Computed values

r²SCAN gives an O atom (bonded to 1 In, 2 Ga and 1 Zn; 3.33 Å from the defect) at an O vacancy holding one H (charge -1; as H on metal; the missing O was bonded to 3 In and 1 Ga; nearest metals In at 1.6 Å, In at 1.8 Å, In at 2.2 Å, Zn at 3.5 Å and Ga at 3.6 Å) in amorphous InGaZnO4 (remark: such values missed their lab check; a learned potential made the glass; metals trap two of the electrons, and in HSE06 such forms are almost never as stable as charge +1) a quadrupole coupling C_Q of ¹⁷O of 3.48 MHz and a field-gradient asymmetry η of 0.54.

ωB97M-V/SMD//B3LYP-D4 with 12 explicit outer waters gives the aqueous half-reaction [MoO3(OH)]⁻ + H2O + H⁺ + e⁻ ⇌ [MoO(OH)4]⁻ (remark: the method's mean absolute error on like measurements is 0.19 V) a standard reduction potential vs SHE of 0.09 V.

PBEsol ΔSCF on r2SCAN geometries gives Ge on Si's site next to a vacancy of Si in alpha-quartz SiO2 (P3221) (charge 0, atom: O with 2 O at 1.45 to 1.46 Å, part of the defect) (remark: such values missed their lab check; less sure, as charge may have moved towards the hole) a core-level O 1s binding-energy shift (relative to the perfect crystal) of 2.89 eV.

r²SCAN predicts that Te-doped 3C-SiC (F-43m, 7.6×10²⁰ cm⁻³, 1.56% of C sites substituted) (neutral dopants arranged periodically, fixed undoped r2SCAN cell, without spin-orbit interaction) (remark: not checked against measurements) has a Fermi level above the conduction band edge (undoped host with as many electrons in jellium) of 0.644 eV.